| crystal | system | theory | remark | 0 K thermochemical limit for the reaction [eV] |
|---|---|---|---|---|
| gas-phase ion-pair formation e⁻ + V(OMe)4 → V(OMe)3⁺ + OCH3⁻ + e⁻ | - | B2GP-PLYP-D3(BJ)//ωB97X-D3(BJ) | not checked against measurements | 8.44 |
| polar dissociation of an isolated BOCl2 molecule to BOCl⁺ and Cl⁻ by electron impact | - | PBE0-D3(BJ)//ωB97X-D3(BJ) | not checked against measurements | 10.02 |
| gas-phase dissociative ionization e⁻ + Al(nBu)Cl2 → AlCl2 + nBu⁺ (rearranged) + 2 e⁻ | - | ωB97M-V//ωB97X-D3(BJ) | not checked against measurements | 10.48 |
| the gas-phase dissociative electron attachment e⁻ + SnEt3 → SnEt2 + C2H5⁻ | - | B2GP-PLYP-D3(BJ)//ωB97X-D3(BJ) | not checked against measurements | 1.81 |
| the gas-phase ion-pair formation e⁻ + SnH2(PMe3) → SnH(PMe3)⁺ + H⁻ + e⁻ | - | r2SCAN-D4//ωB97X-D3(BJ) | not checked against measurements | 7.94 |
| gas-phase dissociative electron attachment e⁻ + BMe2(NMe3) → BMe2⁻ + NMe3 | - | CCSD(T)//ωB97X-D3(BJ) | not checked against measurements | 0.96 |
| the gas-phase dissociative ionization e⁻ + IrOCl4 → IrOCl3 + Cl⁺ + 2 e⁻ | - | PBE0-D3(BJ)//ωB97X-D3(BJ) | not checked against measurements | 14.48 |
| gas-phase dissociative ionization e⁻ + RhCp(CO)(NCMe) → Rh(CO)(NCMe) + Cp⁺ + 2 e⁻ | NCMe: acetonitrile | ωB97M-V//ωB97X-D3(BJ) | not checked against measurements | 11.20 |
| polar dissociation of an isolated NbI5 molecule to NbI4⁺ and I⁻ by electron impact | - | ωB97M-V//ωB97X-D3(BJ) | not checked against measurements | 5.52 |
| the gas-phase ion-pair formation e⁻ + Al(Me-amd) → Al⁺ + Me-amd⁻ + e⁻ | Me-amd: N,N'-dimethylacetamidinato | PBE0-D3(BJ)//ωB97X-D3(BJ) | not checked against measurements | 8.75 |
| gas-phase ion-pair formation e⁻ + MoCp2Cl → MoCpCl⁺ + Cp⁻ + e⁻ | - | ωB97M-V//ωB97X-D3(BJ) | not checked against measurements | 8.47 |
| gas-phase dissociative ionization e⁻ + tBuNH2 → (CH3)2CNH2 + CH3⁺ + 2 e⁻ | parent molecule: tert-butylamine | r2SCAN-D4//ωB97X-D3(BJ) | - | 13.18 |